Calculated properties

| crystal | symmetry | case | method | result |
|---|---|---|---|---|
| SiGe | F-43m | recoiling Ge atom, 24.8 eV transferred to an atom coordinated to 4 Si, single event, 144 atoms per cell, 0 K, initial momentum along [0.75 0.4 1], 54° off the direction to a bonded atom, Ge lying 3.7 Å downrange at a lateral offset of 1.3 Å | r²SCAN molecular dynamics | kinetic energy of the struck atom (at 668.17 fs) 0.31 eV |
| Si3N4 | - | recoiling N atom, β-Si3N4 structure, off the threefold axes, bonded to 3 Si, 182-atom cell at 0 K, kicked about 3° off [0001], 34° from pointing at a bonded neighbour, on a line that passes 0.1 Å from the N atom 2.9 Å ahead, one trajectory after a recoil of 20.6 eV | r²SCAN molecular dynamics | kinetic energy of the struck atom (at 2.73 fs) 16.73 eV; kinetic energy of the struck atom (at 3.47 fs) 14.50 eV; kinetic energy of the struck atom (at 5.14 fs) 10.09 eV; kinetic energy of the struck atom (at 8.11 fs) 8.84 eV; kinetic energy of the struck atom (at 12.48 fs) 5.22 eV; kinetic energy of the struck atom (at 18.94 fs) 1.66 eV |